PBEsol gives tetragonal Al$_{5}$Ni$_{4}$Pt (space group No. 123) a lowest ω$_{opt}$(Γ) (< 0 if imaginary) of 69.37 cm-1.